Simulation summary

formula & space group & case & theory & remark & result \\
\hline
Mg3Au & P63cm & r2SCAN structure & LAK + Boltzmann transport with a constant relaxation time & the same calculation in r2SCAN missed its lab check on Hall coefficients for a constant mean free path; a component's sign depends on the scattering that is assumed; may not be converged & low-field ordinary Hall constant at 295 K for a field applied along the a direction (positive if hole-like) 1.74 ×10⁻¹⁰ m³/C; low-field ordinary Hall coefficient RH at 295 K for B ∥ c 0.369 ×10⁻¹⁰ m³/C; low-field ordinary Hall constant at 295 K, averaged over field directions (positive if hole-like) 1.28 ×10⁻¹⁰ m³/C \\
wurtzite GaN with Lu on 8.33% of the cation sites & - & (0001) film at -1% biaxial strain, one quasi-random Ga44Lu4N48 cell & r2SCAN & not checked against measurements & lattice constant a 3.196 Å; lattice parameter c 5.248 Å \\
the gas-phase protolysis SiCl4 + H2O2 → SiCl3OOH + HCl & - & - & ωB97X-D3(BJ) & - & R_Si–Cl (reacting bond in reactant 1) 2.02 Å; Mayer bond order in reactant 1 of the Si–Cl bond involved in the reaction 1.25; Si partial charge in the first reactant (Hirshfeld scheme) 0.34 e; length of the hydrogen–oxygen bond that reacts in the second reactant 0.97 Å; MBO(H–O) for the reacting bond in the second reactant 0.98 \\
gaseous ZnH(OMe)⁻ & - & doublet, anion of: hydrido(methoxo)zinc & ωB97X-D3(BJ) & the ion is at best metastable & Hirshfeld charge of the zinc atom -0.14 e; Hirshfeld atomic charge of the terminal H on the Zn centre -0.26 e; Hirshfeld charge of the OMe group -0.60 e; Zn Hirshfeld spin population 0.75; Hirshfeld ρs of the terminal H at the central Zn 0.10; Hirshfeld spin on the OMe ligand 0.14 \\
P at the bcc Mo Σ5 (310)[001] symmetric tilt GB & - & on the Mo site under the strongest compression, 1 solute/0.78 nm² & r2SCAN & this method missed its lab check & energy change on moving the solute from a substitutional site in bulk Mo to the segregation site -0.15 eV \\
reaction Zn(C₂H₅)₂(g) + SiH₄(g) → Zn(C₂H₅)(SiH₃)(g) + C₂H₆(g) & - & - & PBE0-D3(BJ)//ωB97X-D3(BJ) & not checked against measurements & enthalpic barrier at 298 K from infinitely separated reactants along the singlet reaction path 145.6 kJ mol⁻¹ \\
the gas-phase dissociative ionization e⁻ + TiHF2 → TiF2⁺ + H + 2 e⁻ & - & - & B2GP-PLYP-D3(BJ)//ωB97X-D3(BJ) & not checked against measurements & thermochemical onset at 0 K 10.57 eV \\
amorphous In-Ga mixed oxide with a molar In-to-Ga ratio of 1:1 & - & O atom (neighbours In at 2.09 Å (which has 6 O), In at 2.10 Å (6 O), In at 2.13 Å (5 O)), pristine structure from quench run 3, 1 eV line broadening, absolute energy scale set by the measured peak of ZnO & r2SCAN with half a core hole & such values missed their lab check; a learned potential made the glass & O K-edge onset energy (σ = 0.25 Mb) 531.28 eV; O K-edge XAS centroid (528–548 eV) 538.42 eV; O K-edge XAS peak position (1st of 2 peaks) 533.1 eV; O K-edge absorption peak energy (2nd of 2 peaks) 536.3 eV \\
CsC₈ & #191 & relaxed using the r2SCAN functional & HSE06 + Boltzmann transport with a constant mean free path & not checked against measurements & transverse Lorentz-force magnetoresistance Δρ/ρ (mean over three axes, B × MFP = 100 T nm) 0.56 %; transverse Lorentz-force magnetoresistance Δρ/ρ (mean over three axes, B × MFP = 1000 T nm) 26 %; orbital LMR at B × MFP = 100 T nm (mean of three axes) 0.49 %; orbital LMR at B × MFP = 1000 T nm (mean of three axes) 15 % \\
AlNi & #221 & surface step with line direction [11̄0] on the (110) plane, 1 ML step without reconstruction, from vicinal (5 5 1̄) (w_terrace = 14.3 Å), 2nd most stable step-edge termination at mid-range μ in PBEsol, CN_min = 7 (Ni), ΔN_Al = −0.5 per period referenced to bulk and terraces, site average over 10-coordinate Al, neighbour cutoff 2.98 Å & PBEsol & - & outward displacement from the bulk position normal to the vicinal surface 0.08 Å; average change from bulk in the lengths of bonds to neighboring atoms 0.7 % \\
clean α-Al₂O₃(0001) & - & reaction Al* + Hacnac(g) → Al(acnac)* + H* (on O) (acnac = 4-iminopent-2-en-2-olate) at a top Al atom (originally bonded to 3 O), cell area 1.37 nm² & ωB97M-V//r2SCAN+rVV10 & not checked against measurements & ligand uptake energy (negative = exothermic) -3.13 eV \\
amorphous-state HfF₄ & - & reaction Hf(CH3)3* + F* + CH4(g) → Hf(CH3)4* + HF(g) at a top Hf atom (originally bonded to 6 F), cell area 1.39 nm² & rev-vdW-DF2//r2SCAN+rVV10 & not checked against measurements; one site of one small amorphous model & ligand uptake energy (negative = exothermic) 3.10 eV \\